Calculated properties

Crystal	Space group	Case	Functional	Remark	Result
hexagonal CoIrNb	P6<sub>3</sub>/mmc, #194	-	r2SCAN+SOC	-	DOS within ~0.2 eV of E<sub>F</sub> 0.740 states/eV per atom
NbAuAl	I4mm	-	r²SCAN	-	DOS within ~0.2 eV of E<sub>F</sub> 0.540 states/eV per atom; mean Fermi velocity ⟨v<sub>F</sub>⟩ 4.027 10⁵ m/s; orientationally averaged unscreened plasma frequency 4.150 eV; bare in-plane plasma frequency ω<sub>p</sub>,ab 4.675 eV; intraband plasma energy for polarisation parallel to the c axis 2.819 eV; ⟨ρλ⟩ (orientational average) 13.06 10⁻¹⁶ Ω m²
tetragonal Ca<sub>2</sub>P	I4<sub>1</sub>/amd, #141	-	LDA	-	DOS within ~0.2 eV of E<sub>F</sub> 0.926 states/eV per atom
MgHf3N4	Pm-3m	+1.2% shear strain between [001] and [110]	PBEsol	-	DOS within ~0.2 eV of E<sub>F</sub> 0.150 states/eV per atom; E(ε) − E(0) 0.836 meV atom⁻¹; τ 2.025 GPa
hexagonal CsBC	P-6m2, #187	-	mBEEF	-	DOS within ~0.2 eV of E<sub>F</sub> 0.064 states/eV per atom
HgZnPb2Bi4	I-4	on the lattice of HgZnSn2Bi4	HSE06	-	DOS within ~0.2 eV of E<sub>F</sub> 0.126 states/eV per atom
trigonal PbPtAsO<sub>6</sub>	P312, #149	-	HSE06	-	DOS within ~0.2 eV of E<sub>F</sub> 0.316 states/eV per atom; modulus of rigidity (Hill average) 66.31 GPa; VRH Young's modulus 170.8 GPa; elastic tensor component C<sub>11</sub> 299.3 GPa; elastic tensor component C<sub>12</sub> 139.1 GPa; elastic tensor component C<sub>13</sub> 78.71 GPa
cubic RhVSb	F-43m, #216	at 5 GPa	TM	-	DOS within ~0.2 eV of E<sub>F</sub> 0.785 states/eV per atom; mean Fermi velocity ⟨v<sub>F</sub>⟩ 1.820 10⁵ m/s; spin polarization near E<sub>F</sub> 99.91 %; maximum atom-resolved spin moment 1.083 μB
LuHfZr2	Cmmm	-	OFR2	-	DOS within ~0.2 eV of E<sub>F</sub> 1.410 states/eV per atom; mean Fermi velocity ⟨v<sub>F</sub>⟩ 3.735 10⁵ m/s
tetragonal Cu<sub>3</sub>YGe	P4mm, #99	-	r2SCAN+SOC	-	DOS within ~0.2 eV of E<sub>F</sub> 0.445 states/eV per atom
orthorhombic Au<sub>2</sub>Pd<sub>3</sub>V	Cmmm, #65	-	PBEsol	not the ground state	DOS within ~0.2 eV of E<sub>F</sub> 0.893 states/eV per atom; spin polarization near E<sub>F</sub> 41.94 %; modulus of rigidity (Hill average) 72.00 GPa; VRH Young's modulus 191.7 GPa; maximum atom-resolved spin moment 1.234 μB; Poisson's ratio (Voigt–Reuss–Hill average) 0.331
tetragonal TaTi<sub>3</sub>CN<sub>3</sub>	P4/mmm, #123	-	optB88-vdW	-	DOS within ~0.2 eV of E<sub>F</sub> 0.401 states/eV per atom
tetragonal Fe<sub>2</sub>CaSi<sub>2</sub>	I4/mmm, #139	-	SCAN+rVV10	-	DOS within ~0.2 eV of E<sub>F</sub> 0.407 states/eV per atom; spin polarization near E<sub>F</sub> 48.78 %; maximum atom-resolved spin moment 2.156 μB
trigonal Ag<sub>3</sub>HF<sub>2</sub>	P-3m1, #164	on the lattice of Na3HF2	MS0	-	DOS within ~0.2 eV of E<sub>F</sub> 0.073 states/eV per atom
rhombohedral Cr<sub>3</sub>N<sub>2</sub>	R-3m, #166	-1.6% uniaxial strain along [1-100]	r²SCAN	-	DOS within ~0.2 eV of E<sub>F</sub> 0.687 states/eV per atom; E(ε) − E(0) 3.508 meV atom⁻¹; axial stress under uniaxial loading (tensile positive) -8.374 GPa
hexagonal MgP	P-6m2, #187	-	optB86b-vdW	-	DOS within ~0.2 eV of E<sub>F</sub> 0.265 states/eV per atom
tetragonal NiIr<sub>2</sub>Zr	P4/mmm, #123	-	BEEF-vdW	-	DOS within ~0.2 eV of E<sub>F</sub> 0.896 states/eV per atom; mean Fermi velocity ⟨v<sub>F</sub>⟩ 3.521 10⁵ m/s; orientationally averaged unscreened plasma frequency 5.132 eV; bare in-plane plasma frequency ω<sub>p</sub>,ab 5.434 eV; intraband plasma energy for polarisation parallel to the c axis 4.466 eV; ⟨ρλ⟩ (orientational average) 8.823 10⁻¹⁶ Ω m²
rhombohedral Zn<sub>2</sub>RhBa	R3m, #160	-	HSE12s+SOC	-	DOS within ~0.2 eV of E<sub>F</sub> 0.452 states/eV per atom; mean Fermi velocity ⟨v<sub>F</sub>⟩ 4.424 10⁵ m/s
trigonal Si<sub>5</sub>C	P3m1, #156	-	HSEsol	-	DOS within ~0.2 eV of E<sub>F</sub> 0.027 states/eV per atom
cubic PbCuRh<sub>2</sub>	Fm-3m, #225	-	PBEsol	-	DOS within ~0.2 eV of E<sub>F</sub> 0.395 states/eV per atom; mean Fermi velocity ⟨v<sub>F</sub>⟩ 5.111 10⁵ m/s
orthorhombic In<sub>2</sub>Al<sub>2</sub>N<sub>2</sub>PAs	Pmm2, #25	-	HSE06	-	DOS within ~0.2 eV of E<sub>F</sub> 0.081 states/eV per atom
tetragonal PtNdMgGe<sub>2</sub>	I-4m2, #119	-	PBEsol	-	DOS within ~0.2 eV of E<sub>F</sub> 1.337 states/eV per atom; spin polarization near E<sub>F</sub> 78.86 %; maximum atom-resolved spin moment 3.252 μB
tetragonal IrNb	P4/mmm, #123	-0.5% uniaxial strain along [100]	SCAN	-	DOS within ~0.2 eV of E<sub>F</sub> 0.768 states/eV per atom; mean Fermi velocity ⟨v<sub>F</sub>⟩ 6.394 10⁵ m/s
HfMoCu	P4/nmm	-	r²SCAN	-	DOS within ~0.2 eV of E<sub>F</sub> 0.425 states/eV per atom
tetragonal TaZr<sub>2</sub>C<sub>2</sub>N	I4/mmm, #139	-	PBEsol+SOC	-	DOS within ~0.2 eV of E<sub>F</sub> 0.291 states/eV per atom
tetragonal Ag<sub>2</sub>BaP<sub>2</sub>	I4/mmm, #139	on the lattice of BaCu2P2	MS1	-	DOS within ~0.2 eV of E<sub>F</sub> 0.460 states/eV per atom
cubic Ga<sub>2</sub>In	Fd-3m, #227	-	MS-B86bl	-	DOS within ~0.2 eV of E<sub>F</sub> 0.420 states/eV per atom
monoclinic ordered Nb<sub>2</sub>CSe<sub>0.5</sub>S<sub>0.5</sub>Te	Cm, #8	+0.5% biaxial strain in the (100) plane	HSE06+D3(BJ)	-	DOS within ~0.2 eV of E<sub>F</sub> 0.108 states/eV per atom; E(ε) − E(0) 0.826 meV atom⁻¹; average in-plane stress (tensile positive) 1.596 GPa
cubic AgLu<sub>2</sub>Mg	Fm-3m, #225	-	OFR2	-	DOS within ~0.2 eV of E<sub>F</sub> 0.760 states/eV per atom; mean Fermi velocity ⟨v<sub>F</sub>⟩ 4.253 10⁵ m/s
tetragonal AgYLaCa	P4mm, #99	-	HSE06	-	DOS within ~0.2 eV of E<sub>F</sub> 1.034 states/eV per atom
orthorhombic Lu<sub>3</sub>C	Immm, #71	-	rev-vdW-DF2	-	DOS within ~0.2 eV of E<sub>F</sub> 1.075 states/eV per atom; mean Fermi velocity ⟨v<sub>F</sub>⟩ 2.291 10⁵ m/s
Ba2ZrNbO6	Fm-3m	at 6 GPa	TM	-	DOS within ~0.2 eV of E<sub>F</sub> 0.209 states/eV per atom